Simulation summary

| Compound | Symmetry | Case | Method | Remark | Result |
|---|---|---|---|---|---|
| interstitial C at the asymmetric 33.6° grain boundary (-2 -13 5)/(-3 -3 2) (Σ33) in bcc Mo | - | site ranked 1 of 76 from the most stable by a learned potential, 0.72 solute atoms per nm² | GGA-PBEsol | not checked against measurements | segregation energy from its most stable site in bulk Mo (negative if bound) -2.26 eV |
| amorphous oxide with a metal composition of In:Ga:Zn = 1:1:4 | - | H atom (neighbours Zn at 1.62 Å (which has 3 O), Zn at 1.80 Å (3 O), Zn at 2.23 Å (4 O); nearest O at 2.46 and 2.82 Å) at an O vacancy holding one H (charge -1; as H on metal; the missing O was bonded to 1 In and 3 Zn; nearest metals Zn at 1.6 Å, Zn at 1.8 Å, In at 2.0 Å, Zn at 2.1 Å and Zn at 3.5 Å) | HSE06 on r2SCAN geometries | such values missed their lab check, which had only other elements; a learned potential made the glass; it may ionize in a larger cell; metals trap two of the electrons, and in HSE06 such forms are almost never as stable as charge +1 | quadrupole coupling C_Q of ²H 0.055 MHz; field-gradient asymmetry η 0.66 |
| cadmoselite (cadmium selenide) | - | Co interstitial (Co_i) | DD-RSH-CAM | - | distance from the Co atom to its nearest neighbour, Se (charge +2) 2.46 Å; distance from the Co atom to its nearest neighbour, Se (charge +1) 2.49 Å |
| surface reaction CoH(PF3)4_ads → CoH(PF3)3_ads + PF3_ads at the Co/Si-terminated (100) surface of CoSi | - | - | RPBE//rev-vdW-DF2 | only an estimate, as no saddle converged | energy of the transition state relative to the gas-phase reactant 1.58 eV |
| clean Cu(111) | - | reaction Hf(NMe2)4 → C8H23HfN4* + H* (by C-H scission; Hf(NMe2)4 = tetrakis(dimethylamido)hafnium) at a full inhibitor layer of butylphosphonic acid (bound by BuPO3H2 → PC4H10O3* + ½ H2; 5.4 per nm²), less one molecule per cell,, 10 Pa gas pressure, 1.48 nm² cell | transition-state theory on rev-vdW-DF2//r2SCAN+rVV10 | not checked against measurements; a surface atom is drawn up, over an unknown barrier; from a constrained structure, not a true saddle; the inhibitors move aside, over an unknown barrier; the reference layer relaxed to a lower form; with estimated vibrations | log10 of the rate constant of the reaction from the adsorbed state in s⁻¹ (250 °C) -20.7 |
| methyl-terminated amorphous SiO2 with residual OH (2.8 Si-CH3 and 1.4 OH per nm²), a model of SiOCH | - | reaction [C4H7O2]* + Ru(EtCp)2 → EtCp* + [C4H7O2]Ru(EtCp) (Ru(EtCp)2 = bis(ethylcyclopentadienyl)ruthenium) at a full inhibitor layer of butanoic acid (bound by nPrCOOH + OH* → C4H7O2* + H2O; 0.7 per nm²), 10 Pa gas pressure, 1.45 nm² cell | transition-state theory on HSE06-D3(BJ)//r2SCAN+rVV10 | not checked against measurements; a higher saddle may lie on the way; from a constrained structure, not a true saddle; one patch of a glass that a learned potential made; the slab may have a lower form; with estimated vibrations | log10 of the rate constant of the reaction from the adsorbed state in s⁻¹ (250 °C) -17.1 |
| CCHCHCC(C)O on the (211) surface of iridium | - | - | rev-vdW-DF2 | - | shortest bond from adsorbate C to surface Ir 1.96 Å; longest C-C bond length within the adsorbate 1.51 Å; C-H bond length within the adsorbate 1.09 Å; C-O bond length within the adsorbate 1.22 Å |
| gaseous YCl3(OH2) | - | name: aquatrichloroyttrium | ωB97M-V without VV10//ωB97X-D3(BJ) | not checked against measurements | mean static electronic polarizability 13.0 Å³ |
| gas-phase electron-impact dissociative ionization IrO2(OH)2 + e⁻ → OH⁺ + IrO2(OH) + 2e⁻ | - | - | B2GP-PLYP-D3(BJ)//ωB97X-D3(BJ) | not checked against measurements | thermochemical threshold energy at 0 K 14.28 eV |
| cubic Co (cobalt) | Fm-3m | vacancy-trapped nitrogen, FM state, N 5-fold coordinated to Co | RPBE | - | shortest N-Co distance 1.84 Å; distance of N from the nearest ideal Co site (a vacated one) 1.76 Å |
| the gas-phase dissociation RhMe(CO)3 → Rh(CO)3 + CH3 | - | - | ωB97M-V//ωB97X-D3(BJ) | not checked against measurements | bond dissociation energy at 0 K 2.42 eV |
| unsupported 5-cation-layer HfO2 (-111) slab cleaved from the monoclinic P21/c phase | - | with 1 adsorbed HCl per face in a 44 Å² surface unit cell | LDA on r2SCAN+rVV10 geometries | not checked against measurements; sensitive to the arrangement of H | magnitude of the difference between its faces' vacuum levels 0.00 eV |
| zircon-type ZrSiO4 | - | W interstitial (W_i) | HSE | - | distance from the W atom to its nearest neighbour, O (charge -1) 2.13 Å; distance from the W atom to its nearest neighbour, O (charge -2) 2.14 Å; distance from the W atom to its nearest neighbour, O (charge -4) 2.15 Å |
| tetragonal (P42/nmc) Hf0.5Zr0.5O2 with Ce on 6.25% of the cation sites | - | clamped to the polar phase's (111) plane at +2% biaxial strain, in its own lowest orientation, one quasi-random Hf15Zr15Ce2O64 cell | r²SCAN | not checked against measurements; the tetragonal cell is distorted, and is tetragonal only on average | mean optical permittivity 4.99 |
| InGaZnO4 (amorphous, quench rate = 3 K/ps) | - | Zn atom (bonded to 3 O; to 4 O without the defect; 1.77 Å from the defect) at an O vacancy (charge 0; the missing O was bonded to 1 Ga and 3 Zn; nearest metals Ga at 1.6 Å, Zn at 1.8 Å, Zn at 1.8 Å, Zn at 3.1 Å and Ga at 3.4 Å) | HSE06 on r2SCAN geometries | such values missed their lab check; a learned potential made the glass | quadrupole coupling C_Q of ⁶⁷Zn 21.3 MHz |
| gaseous Sb(OMe) | - | name: methoxoantimony | r2SCAN-D4//ωB97X-D3(BJ) | not checked against measurements | vertical ionization energy 7.92 eV; adiabatic ionization energy 7.77 eV; vertical electron affinity 0.99 eV; adiabatic electron affinity 1.11 eV; anion vertical detachment energy 1.15 eV |